crystal & space group & theory & formation energy per O atom by the RPA [eV] \\
\hline
LiScO2 & R-3m & derived from the RPA on formation and cohesion (on r2SCAN's orbitals) & -6.47 \\